formula, space group, method, remark, electron effective mass [m0]
Ag2MnF6, C2/m, PBEsol, doubtful, 1.65